At the r2SCAN level, Hf1 Nb1 (#74) shows a reflectance (λ = 450 nm) of 50 %, a reflectance (λ = 550 nm) of 51 %, a reflectance (λ = 633 nm) of 58 % and a reflectance (λ = 650 nm) of 59 %.

According to r2SCAN, Pt1 Ru2 Zr3 (#123) has a compression modulus of 186 GPa.

According to r2SCAN, Sr6CuGa (Amm2) has a formation energy per atom of -0.07 eV per atom.

At the r2SCAN level, Co2 Nb1 Ni1 (#166) shows a Co magnetic moment of 0.74 μB.

According to r²SCAN+U, Ni1 O8 S2 Sr1 (#148) has a band-gap shift per unit pressure of 16.0 meV/GPa, a calculated dE_g/d ln V of -1.07 eV, a calculated volume deformation potential of the minimum direct band gap of -1.70 eV, a volume dependence of the magnetic moment, ∂ln m/∂ln V of -0.01 and a bulk modulus of 66.8 GPa.

According to r2SCAN, Y2Ni2In (P4/mbm) has an absorption cross section per particle volume (C_abs/V) for a small sphere immersed in water, 400 to 700 nm of 18 μm²/μm³ and an absorption cross section per particle volume (C_abs/V) for a small sphere immersed in water, 700 to 1350 nm of 5.5 μm²/μm³.

At the r2SCAN level, Ga1 In5 Zn1 (#15) shows a Ga NQCC (absolute value) of 22.6 MHz and a highest zero-field quadrupole resonance frequency of the Ga nuclei of 11.5 MHz.

At the r2SCAN level, YRhPdZn (F-43m) shows a real part of the dielectric function at 633 nm of -6.2 and an absorptive part ε2 of the complex permittivity for 633 nm light of 17.

According to r²SCAN+U+rVV10, Br1 O1 V1 (#59) has an electron effective mass of 4.40 m0.

At the r²SCAN+rVV10 level, Br9 Cd1 Cs3 Cu2 (#164) shows a nearest-neighbour Cu–Br distance of 2.58 Å, a nearest-neighbour Cd–Br distance of 2.75 Å and a nearest-neighbour Cs–Br distance of 3.70 Å.

According to r2SCAN, Au4 Cu1 In2 Sr1 (#166) has a reflectance (λ = 450 nm) of 61 %, a reflectance (λ = 550 nm) of 65 %, a reflectance (λ = 633 nm) of 73 % and a reflectance (λ = 650 nm) of 73 %.

At the r2SCAN level, Au1 La3 Mg3 Pt2 (#189) shows a real part of the dielectric function at 633 nm of -8.0 and an absorptive part ε2 of the complex permittivity for 633 nm light of 18.

At the r²SCAN+rVV10 level, As1 Ba4 I2 Se1 (#10) shows a nearest-neighbour Ba–As distance of 3.21 Å, a nearest-neighbour Ba–Se distance of 3.27 Å and a nearest-neighbour Ba–I distance of 3.57 Å.

According to r²SCAN+rVV10 shifted to the HSE06 gap, As2 In1 K1 Mg1 (#12) has a refractive index (589 nm, 18° from c) of 2.95, an index of refraction for b-polarized light (589 nm) of 3.18 and a refractive index n at 27° from [100] (λ = 589 nm) of 3.35.

At the r2SCAN level, Os1 Pr3 (#62) shows an average volume per atom of 30.4 Å³/atom.

According to r2SCAN, orthopyroxene ZnSiO3 has a 3d orbital population per Zn atom (occupied states) of 9.9, an occupied Zn 3d band center relative to the valence band maximum of -3.91 eV, a 3p orbital population per Si atom (occupied states) of 0.9, an occupied Si 3p band center relative to the valence band maximum of -4.61 eV, a 2p orbital population per O atom (occupied states) of 5.2 and an occupied O 2p band center relative to the valence band maximum of -2.88 eV.

At the r²SCAN+rVV10 level, Cd1 Ga2 Se2 Te2 (#5) shows an energy above hull (E_hull) of 12 meV/atom, a cohesive energy per atom of 3.12 eV per atom, a D_calc of 5.48 g/cm³ and a formation enthalpy with spin-orbit coupling of -0.572 eV per atom.

According to HSE06, Au1 I6 V1 (#12) has a calculated minimum vertical gap between the valence and conduction bands of 0.73 eV.

At the r2SCAN level, CaMnCoC2 (I-4m2) shows a Mn NQCC (absolute value) of 52.4 MHz, a highest zero-field quadrupole resonance frequency of the Mn nuclei of 15.7 MHz, a Vzz at the Co nucleus of 1.54 ×10²¹ V/m², an EFG asymmetry parameter η at the Co site of 0.00, a Co NQCC (absolute value) of 15.7 MHz and a highest zero-field quadrupole resonance frequency of the Co nuclei of 3.36 MHz.

At the r2SCAN level, Al4 Cu2 La1 Ni1 (#166) shows an average interband contribution to Im(ε) in the 800–2500 nm range of 30.

According to r2SCAN, Pb1 Rb1 (#142) has a shear modulus of 7.0 GPa, a modulus of elasticity of 17.5 GPa, a negative ratio of transverse to axial strain of 0.25, a D_calc of 5.49 g/cm³, a bulk modulus of 11.7 GPa and a universal anisotropic index of 0.17.

According to r2SCAN, chalcopyrite MgSiN2 has a C11 of 326 GPa, a C12 of 97.6 GPa, a C13 of 161 GPa, a C33 of 212 GPa, a C44 of 182 GPa and a C66 of 122 GPa.

At the r²SCAN+U+rVV10 level, Tl3Co2Br8 (P-1) shows an unsigned on-site spin magnetic moment (Co, w/ SOC) of 2.53 μB and a net spin moment μS from a spin-orbit calculation of 5.07 μB per formula unit.

At the r2SCAN level, Mn1 Nb1 Ni2 (#123) shows a Nb-4d N(EF) per eV per Nb atom of 0.42, a Mn-3d N(EF) per eV per Mn atom of 0.37 and a Ni-3d N(EF) per eV per Ni atom of 0.35.